First-principles data

[r²SCAN] WC (#187), WC-type, uniaxial compression along [0001], other stress components relaxed: E_strain at 0.8% compressive strain = 2.0 meV atom⁻¹, E_strain at 2% compressive strain = 12.6 meV atom⁻¹, E_strain at 4% compressive strain = 52.5 meV atom⁻¹, E_strain at 6% compressive strain = 123.0 meV atom⁻¹, E_strain at 8% compressive strain = 227.6 meV atom⁻¹, E_strain at 10% compressive strain = 369.9 meV atom⁻¹
[r²SCAN] NiSi (#62), MnP structure with b < a < c, strained uniaxially along the (010) normal, no lateral cell relaxation: strain energy at 1.2% tensile strain = 1.3 meV atom⁻¹, strain energy at 3% tensile strain = 8.0 meV atom⁻¹, strain energy at 6% tensile strain = 30.9 meV atom⁻¹, strain energy at 9% tensile strain = 67.0 meV atom⁻¹, strain energy at 12% tensile strain = 114.9 meV atom⁻¹
[r²SCAN] NbSi2 (#180), C40, tension ∥ [0001], all other σij = 0 (remark: past the first instability in r2SCAN): strain energy at 17.5% tensile strain = 359.1 meV atom⁻¹, strain energy at 20% tensile strain = 438.2 meV atom⁻¹, strain energy at 22.5% tensile strain = 516.4 meV atom⁻¹
[r²SCAN] CoSi2 (#225), fluorite, sheared on the (111) plane in the [1-10] direction, all other stresses relaxed to zero (remark: past the first instability in r2SCAN): strain energy at 35% shear strain = 286.0 meV atom⁻¹, strain energy at 36.8% shear strain = 321.0 meV atom⁻¹, strain energy at 38.5% shear strain = 357.0 meV atom⁻¹, strain energy at 42% shear strain = 462.6 meV atom⁻¹